Formula  Space group  Case  Theory  Remark  Result
PtNi3SnSi  P3m1, trigonal  -  vdW-DF2  -  density of states N(E) averaged over approximately E_F ± 0.4 eV 0.515 states/eV per atom
FeGe2Te2Se  P1, triclinic  -  DFT-LDA  not the ground state  density of states N(E) averaged over approximately E_F ± 0.4 eV 0.807 states/eV per atom; electron spin polarization in an energy window around E_F -46.62 %; largest local magnetic moment (spin contribution) 2.670 μ_B
Ti3CN2  C2/m, monoclinic  -  LDA (VWN)  -  density of states N(E) averaged over approximately E_F ± 0.4 eV 0.348 states/eV per atom
Ti2V4TaNbSi8  Amm2  -  DFT (PBEsol)  -  density of states N(E) averaged over approximately E_F ± 0.4 eV 0.613 states/eV per atom
TaNb7C4N4  C2, monoclinic  +2.4% biaxial strain in the (001) plane  DFT-LDA  -  density of states N(E) averaged over approximately E_F ± 0.4 eV 0.552 states/eV per atom
Ta2NbSi3C6  P3m1  -  DFT (PBE)  -  density of states N(E) averaged over approximately E_F ± 0.4 eV 0.330 states/eV per atom
RuIrCo  P3m1  -2.25% biaxial strain in the (0001) plane  vdW-DF-C09  -  density of states N(E) averaged over approximately E_F ± 0.4 eV 1.189 states/eV per atom; largest local magnetic moment (spin contribution) 1.073 μ_B
TaMoSe4  P-3m1, trigonal  +1.5% biaxial strain in the (0001) plane, other dimensions held  PBE+D3(BJ)  doubtful  density of states N(E) averaged over approximately E_F ± 0.4 eV 0.351 states/eV per atom
Ge2SbGaTe5  P3m1, trigonal  P3m1 order with 30% unlike pairs  SCAN  -  density of states N(E) averaged over approximately E_F ± 0.4 eV 0.357 states/eV per atom
VW4Ge3Si7  Cm  -3.6% biaxial strain in the (100) plane  DFT (PBEsol)  -  density of states N(E) averaged over approximately E_F ± 0.4 eV 0.231 states/eV per atom; strain energy per atom 64.08 meV per atom; avg. in-plane stress (+ = tension) -22.32 GPa
HfZr6TiN8  P2/m, monoclinic  +1.5% uniaxial strain along [010]  DFT (PBE)  -  density of states N(E) averaged over approximately E_F ± 0.4 eV 0.344 states/eV per atom
NbMoN2  Cm, monoclinic  -  revPBE  -  density of states N(E) averaged over approximately E_F ± 0.4 eV 0.379 states/eV per atom
ordered IrGe0.125Si0.875  Cm, monoclinic  -  DFT-LDA  -  density of states N(E) averaged over approximately E_F ± 0.4 eV 0.449 states/eV per atom
ordered W0.5Mo0.5N  P63/mmc, hexagonal  -  rev-vdW-DF2  -  density of states N(E) averaged over approximately E_F ± 0.4 eV 0.373 states/eV per atom; energy difference ΔE with respect to the P3m1 arrangement having 12% dissimilar-atom pairs -40.57 meV per atom
CoAg  Fdd2, orthorhombic  -  DFT (PBEsol)  -  density of states N(E) averaged over approximately E_F ± 0.4 eV 1.099 states/eV per atom; electron spin polarization in an energy window around E_F -69.78 %; largest local magnetic moment (spin contribution) 1.772 μ_B
ordered Sn0.25Si0.75  P3m1, trigonal  at 1.5 GPa  r2SCAN meta-GGA  -  density of states N(E) averaged over approximately E_F ± 0.4 eV 0.139 states/eV per atom
LiFeNbO4  Imma, orthorhombic  -  optB88-vdW  doubtful: the run may have ended in a false, metastable or unconverged electronic or spin state  density of states N(E) averaged over approximately E_F ± 0.4 eV 0.640 states/eV per atom; electron spin polarization in an energy window around E_F 2.25 %; largest local magnetic moment (spin contribution) 1.600 μ_B
HfW2Ti5C8  C2/m, monoclinic  +2.25% shear strain between [010] and [001]  r2SCAN meta-GGA  -  density of states N(E) averaged over approximately E_F ± 0.4 eV 0.247 states/eV per atom; strain energy per atom 3.637 meV per atom; τ 4.932 GPa
RbTe2Se6  R-3m, rhombohedral  at 3 GPa  r2SCAN+D3(BJ)  -  density of states N(E) averaged over approximately E_F ± 0.4 eV 0.436 states/eV per atom
PbSiCSn  P3m1, trigonal  -  rVV10  -  density of states N(E) averaged over approximately E_F ± 0.4 eV 0.371 states/eV per atom
TiV3Co4Si4  Pm, monoclinic  +1.6% uniaxial strain along [100], other dimensions held  DFT-LDA  -  density of states N(E) averaged over approximately E_F ± 0.4 eV 0.772 states/eV per atom
ordered Ta0.375Nb0.625N  Imm2, orthorhombic  +2.4% uniaxial strain along [001]  LAK  -  density of states N(E) averaged over approximately E_F ± 0.4 eV 0.160 states/eV per atom
Nb2VN3  P-6m2, hexagonal  +2.4% biaxial strain in the (0001) plane  r2SCAN meta-GGA  -  density of states N(E) averaged over approximately E_F ± 0.4 eV 0.206 states/eV per atom; strain energy per atom 26.03 meV per atom; avg. in-plane stress (+ = tension) 16.63 GPa
NbWMo2S8  Imm2, orthorhombic  +1% biaxial strain in the (010) plane  vdW-DF  -  density of states N(E) averaged over approximately E_F ± 0.4 eV 0.239 states/eV per atom; strain energy per atom 2.875 meV per atom; avg. in-plane stress (+ = tension) 2.238 GPa
TaPO  P21/c, monoclinic  -  r2SCAN meta-GGA  -  density of states N(E) averaged over approximately E_F ± 0.4 eV 0.315 states/eV per atom
Zr2Nb6C3N5  P3m1, trigonal  -  DFT (PBE)  -  density of states N(E) averaged over approximately E_F ± 0.4 eV 0.513 states/eV per atom
MgTi2O4 spinel  Fd-3m, cubic  +2% biaxial strain in the (001) plane  DFT-LDA  -  density of states N(E) averaged over approximately E_F ± 0.4 eV 0.605 states/eV per atom; largest local magnetic moment (spin contribution) 0.000 μ_B
CuZn2O3  P3m1, trigonal  -  AM05  -  density of states N(E) averaged over approximately E_F ± 0.4 eV 0.445 states/eV per atom
TaWS2Se2  P3m1, trigonal  +0.5% biaxial strain in the (0001) plane  DFT (PBEsol)  doubtful  density of states N(E) averaged over approximately E_F ± 0.4 eV 0.343 states/eV per atom
Ge11Sn  Cm, monoclinic  -  RPBE  doubtful  density of states N(E) averaged over approximately E_F ± 0.4 eV 0.064 states/eV per atom
MgCo6P4  P-6m2, hexagonal  +1% uniaxial strain along [0001]  r2SCAN meta-GGA  -  density of states N(E) averaged over approximately E_F ± 0.4 eV 0.547 states/eV per atom; strain energy per atom 0.825 meV per atom; axial stress under uniaxial loading (tensile positive) 2.303 GPa
Mn2Fe2Co10NiPd  I4/mmm, tetragonal  +2% biaxial strain in the (001) plane, other dimensions held  DFT (PBEsol)  -  density of states N(E) averaged over approximately E_F ± 0.4 eV 1.373 states/eV per atom; electron spin polarization in an energy window around E_F -11.41 %; largest local magnetic moment (spin contribution) 2.731 μ_B; avg. in-plane stress (+ = tension) 8.411 GPa